| compound | space group | system | method | remark | result | experiment |
|---|---|---|---|---|---|---|
| MgZnB₂₄C₄ | No. 44 | - | r²SCAN | - | volume 7.2 Å³ per atom | - |
| CuGaSi₂As₄ | No. 82 | - | r²SCAN+rVV10 | - | shear modulus 51 GPa; Young's modulus 128 GPa | - |
| RaMnO3 | P63/mmc | - | r²SCAN | - | energy of formation -2.57 eV per atom | - |
| GeVO3 | R-3 | - | r²SCAN+U | - | largest atomic moment 2.17 μB; magnetisation 0.00 T; lead of parallel spins over the best other order -224 meV per magnetic atom | - |
| Si₂TeS₃ | No. 4 | - | HSE06 | - | calculated band gap 3.03 eV | - |
| LiZr₃TaN₆ | No. 5 | - | Meep, on r²SCAN with the gap of HSE06 | - | wire-grid extinction ratio at 248 nm 55.8 dB | - |
| Sc₃SiN | No. 221 | - | r²SCAN | - | calculated band gap 0.00 eV | - |
| Fe₂ZnAl₃ | No. 5 | - | r²SCAN | - | energy of formation -0.11 eV per atom | - |
| Zr5N4 | Cmmm | (100) surface | r²SCAN | - | work function 2.64 eV | - |
| MgCrP₂O₇ | No. 5 | temperature: 600, mass of: Cr, mass: 12.0 | Boltzmann equation in the hybrid HSE06, with Cr's mass set to 12 | - | mean width of the phonons, as a share of their frequency, at 600 K by the Boltzmann equation in HSE06, with one element's mass changed 11.91 % | - |
| Ag3Au3Ge4Si6P12 | R3m | - | HSE06 | - | calculated least direct gap 0.87 eV | - |
| RbSnCl₃ | No. 62 | - | HSE06 | - | calculated least direct gap 4.12 eV | - |
| Ge₂ON₂ | No. 36 | - | a calculation of effective masses (r²SCAN on HSE06's structure, without spin-orbit coupling) | - | holes' distance to the next band at their edge 0.14 eV | - |
| InSb₂O₆ | No. 162 | - | r²SCAN+rVV10 | - | bulk modulus 145 GPa | - |
| AuAlSn₂As₄ | No. 82 | temperature: 300 | Boltzmann equation in PET-MAD, on a structure that the potential relaxed and DFT didn't | - | share of the lattice thermal conductivity that is tunnelling between modes at 300 K by the Boltzmann equation in a learned potential 5.38 %; share of the heat-carrying phonons' scattering that is by four-phonon collisions at 300 K by the Boltzmann equation in a learned potential 16.7 %; free path beyond which half of the heat is carried at 300 K by the Boltzmann equation in a learned potential 24.3 nm; lattice thermal conductivity along a at 300 K by the Boltzmann equation in a learned potential 1.87 W/(m K); lattice thermal conductivity along b at 300 K by the Boltzmann equation in a learned potential 1.87 W/(m K); lattice thermal conductivity along c at 300 K by the Boltzmann equation in a learned potential 1.42 W/(m K) | - |
| Gd₅Y₃O₁₂ | No. 24 | - | r²SCAN | - | energy of formation -3.78 eV per atom | - |
| Nd2SnS4 | I-42d | (100) surface | r²SCAN | perhaps lowered by a distortion | surface energy 0.62 J/m² | - |
| MgZnO₂ | No. 160 | temperature: 300, grain: 20 | Boltzmann equation in PET-MAD, on a structure that the potential relaxed and DFT didn't | - | mean lattice thermal conductivity at 300 K by the Boltzmann equation in a learned potential 42.76 W/(m K); lattice thermal conductivity in its best direction at 300 K by the Boltzmann equation in a learned potential 49.79 W/(m K); lattice thermal conductivity in its worst direction at 300 K by the Boltzmann equation in a learned potential 28.71 W/(m K); ratio of the best direction's lattice thermal conductivity to the worst's at 300 K by the Boltzmann equation in a learned potential 1.73; mean lattice thermal conductivity with one isotope of each element at 300 K by the Boltzmann equation in a learned potential 46.75 W/(m K); mean width of the phonons, as a share of their frequency, at 300 K by the Boltzmann equation in a learned potential 0.80 % | - |
| GePoO4 | I41/a | temperature: 900, bands: hse06, carriers: electrons, doping: 19 | strained cells' stresses (r²SCAN) | - | longitudinal modulus, as AMSET was given it 286 GPa | - |
| Rb₄ThSe₈ | No. 82 | - | r²SCAN+rVV10 | - | shear modulus 5 GPa; Young's modulus 13 GPa | - |
| ScZrCN | No. 123 | - | r²SCAN | - | density 5.48 g/cm³; cohesive energy 7.07 eV/atom; states at Fermi level 0.062 per eV per atom | - |
| LaY(BF₄)₆ | No. 148 | temperature: 300 | Boltzmann equation in r²SCAN | - | mean width of the phonons, as a share of their frequency, at 300 K by the Boltzmann equation in r2SCAN 33.26 % | - |
| CaZrO₂ | No. 194 | - | r²SCAN, at 300 K with vibrations | - | volume at 300 K with vibrations by r2SCAN 12.71 Å³ per atom | - |
| Ra₂HfO₄ | No. 62 | - | HSE06 | - | calculated band gap 4.67 eV | - |
| ZrO₂ | No. 60 | - | r²SCAN | - | energy of formation -3.70 eV per atom | ZrO2 (phase not stated): formation enthalpy = -1097 kJ/mol (298 K) |
| Ir₂Al₃ | No. 139 | - | vdW-DF-cx | - | energy of formation -0.75 eV per atom | - |
| CdAs2 | P41212 | temperature: 300, bands: hse06, carriers: holes, doping: 19 | phonons at Γ and the response to a field (r²SCAN+rVV10) | - | static permittivity, as AMSET was given it 12.5; polar phonon's effective energy 16 meV | - |
| beta-CrPO₄ | - | - | r²SCAN+U | - | net moment 0.00 μB per atom | - |
| BiTe | No. 166 | - | r²SCAN+rVV10 | - | width of the hyperbolic range of photon energy 0.00 eV; chroma C* 1; lightness L* 96; redness a* 0.00; yellowness b* 1; least plasma energy over polarisations 10.43 eV | - |
| CaNb2O6 | P-3 | - | HSE06, on the structure from r²SCAN+U | - | electronic permittivity in HSE06 3.93 | - |
| Cs₄Cu₁₀Au₅ | No. 85 | - | r²SCAN | - | volume 23.3 Å³ per atom | - |
| Ti2SeS3 | P-3m1 | - | r²SCAN+rVV10 | - | bulk modulus 40 GPa | - |